First-principles data

RhS2 in Pa-3 was studied in DFT-r2SCAN, where its mean Bader basin volume (Rh) equals 14.6 Å³ and its mean Bader basin volume (S) equals 16.3 Å³.
Within r2SCAN+rVV10, C2H5Cl in P21/c, No. 14 is found to have a mean Bader basin volume (C) of 9.2 Å³, a mean Bader basin volume (H) of 6.3 Å³ and a mean Bader basin volume (Cl) of 30.0 Å³.
CrVSe4 in P2/m, No. 10 was studied in r2SCAN+rVV10, where its mean Bader basin volume (Cr) equals 9.9 Å³, its mean Bader basin volume (V) equals 9.6 Å³ and its mean Bader basin volume (Se) equals 26.4 Å³.
C9H10ClCuNO3P in P-1, No. 2 was studied in r2SCAN+rVV10, where its mean Bader basin volume (Cl) equals 27.9 Å³.